Calculations on CaHfF6 [P-31c, No. 163] with r2SCAN yield a heat of formation of -4.13 eV atom⁻¹.

Calculations on GeSbH4Cl3 [P1, No. 1] with HSE06+D3 yield a heat of formation of -0.32 eV atom⁻¹.

With r2SCAN, we obtain for K2RuNbO6 [R-3, No. 148] a heat of formation of -2.07 eV atom⁻¹.

Calculations on MnFeO3 [C2, No. 5] with r2SCAN+U yield a heat of formation of -1.82 eV atom⁻¹.